First-principles data

* Mn2CoH5Se (space group I4mm): r²SCAN+rVV10 largest atomic moment 3.74 μB, magnetisation 0.00 T, lead of parallel spins over the best other order -164.6 meV per magnetic atom
* chromium(II) oxide (space group R-3m): hybrid DFT (HSE06) largest atomic moment 3.03 μB, magnetisation 0.00 T
* SrNbF6 (space group Fm-3m): DFT (r2SCAN) (remark: the magnetic order is undecided) largest atomic moment 0.48 μB, magnetisation 0.00 T, lead of parallel spins over the best other order -1 meV per magnetic atom
* WI2Br2 (space group Cmmm): r²SCAN+U+rVV10 largest atomic moment 1.44 μB, magnetisation 0.14 T, lead of parallel spins over the best other order 1 meV per magnetic atom
* CaFe2O2S2 (space group C2/c): DFT (r2SCAN) largest atomic moment 3.29 μB, magnetisation 0.00 T, lead of parallel spins over the best other order -492 meV per magnetic atom
* Cr4OS5 (space group C2): DFT (r2SCAN) largest atomic moment 2.49 μB, magnetisation 0.00 T, lead of parallel spins over the best other order -15 meV per magnetic atom
* FeCo2As (space group Fm-3m): DFT (r2SCAN) largest atomic moment 3.17 μB, magnetisation 1.60 T, size of the spin polarisation at Fermi level 72 %, lead of parallel spins over the best other order 132.2 meV per magnetic atom
* YFeGeSi (space group Cmcm): DFT (r2SCAN) largest atomic moment 1.05 μB, magnetisation 0.00 T, size of the spin polarisation at Fermi level 0.0 %, lead of parallel spins over the best other order -58.6 meV per magnetic atom